Calculated properties

1. rutile-type ruthenium oxide: rev-vdW-DF2 (remark: open d shells are described poorly without a U) shortest O-O interatomic distance 2.469 angstrom, d_min(O-Ru) 1.944 angstrom, shortest Ru-Ru interatomic distance 3.117 angstrom
2. (411) twin boundary in rutile TiO2: r2SCAN (remark: may depend on the cell's size; a lower structure may exist; the boundary is a wide layer) minimum O-O separation 2.40 angstrom, minimum O–Ti interatomic distance 1.75 angstrom, minimum Ti-Ti separation 2.80 angstrom